First-principles data

Calculations on a surface O atom (bonded to 2 Hf, and to Mo of the adsorbate; 0.1 Å above the adsorbate-free surface's top heavy atom) beside reacted MoF6 (split into F5Mo (on Hf and O) and F (on Hf)) on fluorinated monoclinic HfO2(001) with 7.6 × 10¹⁴ bridging F atoms/cm² (0.95 nm⁻² coverage) with r2SCAN+rVV10 (remark: one of several forms of this termination; the surface is metastable, as it has a lower form; other products may be lower) yield a distance from O to its nearest bonded Hf neighbour of 2.23 angstrom, a largest bonded O–Hf distance of 2.34 angstrom and a d(O–Mo_ads) of 1.82 angstrom.